Computed values

Crystal; Symmetry; Case; Method; Remark; Result
rhombohedral CCuMn2; R-3m, no. 166; -; optB86b-vdW; -; net magnetization 1.2 μ_B/atom
trigonal GeSbSn; P-3m1, no. 164; -; r2SCAN; -; "density ρ 4.952 g cm⁻³; average nearest-neighbor distance ⟨dNN⟩ 2.692 Å; lattice parameter a 4.256 Å; cell length c 13.39 Å; mean distance d_avg of the 4 nearest atoms from the Sn site 3.211 Å"
hexagonal FeGeRe; P63/mmc, no. 194; on the lattice of MnFeGe; PBEsol+DMFT; -; "maximum dynamically screened moment of a d shell in the paramagnetic state 0.894 Bohr magnetons; maximum short-time (τ = 0) d-shell moment 1.938 Bohr magnetons; ratio of the quasiparticle effective mass to the band mass 1.681"
CoNi3Si4; Pmc21; -4.5% biaxial strain in the (001) plane, other dimensions held; LDA; -; DOS near EF (about ±0.4 eV) 0.258 states/eV per atom
orthorhombic As2CsNa4Rb; Pmm2, no. 25; -; PBEsol; -; enthalpy of formation -0.4 eV atom⁻¹
orthorhombic S2Tl2Zn; Ibam, no. 72; -; HSE06; -; calculated Eg 1.7 eV
orthorhombic GeLaNi2; Cmcm, no. 63; +1.6% biaxial strain in the (001) plane, other dimensions held; PBEsol; -; "DOS near EF (about ±0.2 eV) 0.749 states/eV per atom; energy relative to the unstrained structure 6.588 meV per atom; average in-plane stress (tensile positive) 3.724 GPa"
trigonal GeSi2; P-3m1, no. 164; -2.4% biaxial strain in the (0001) plane; r2SCAN0; -; calculated Eg 1.4 eV
tetragonal ordered BeS0.5Te0.5; I-42d, no. 122; -; r2SCAN+rVV10; -; enthalpy of formation -0.8 eV atom⁻¹
orthorhombic AlHfPd6; Cmmm, no. 65; Cmmm order; HSE06; doubtful: it includes the strain energy of another functional's geometry; energy relative to the P4/mmm ordering 15.46 meV per atom
MgHg2S3; Cm; Cm order; SevenNet-l3i5 (machine-learned potential); -; "polycrystalline transverse sound velocity 1.626 km/s; Debye temperature derived from elastic moduli 184.4 K"
monoclinic La2Si2O7 (lanthanum disilicate); C2/m, no. 12; -; GW (G0W0@PBEsol); -; calculated Eg 6.9 eV